- Ge0.35Te0.3S0.35 glass: r²SCAN+rVV10 (remark: a learned potential made the glass) average Born effective charge of Ge 2.33 e, average Born effective charge of S -1.77 e, average Born effective charge of Te -0.63 e
- Nb0.73Ge0.27O2.37 glass: r²SCAN+rVV10 (remark: a learned potential made the glass) average Born effective charge of Ge 3.88 e, average Born effective charge of Nb 6.03 e, average Born effective charge of O -2.30 e